DFT results

| Compound | Symmetry | System | Functional | net magnetization [μB/atom] |
|---|---|---|---|---|
| orthorhombic CrVO4 | Cmcm | (110) surface, 13.8 Å film | PBE | 0.5 |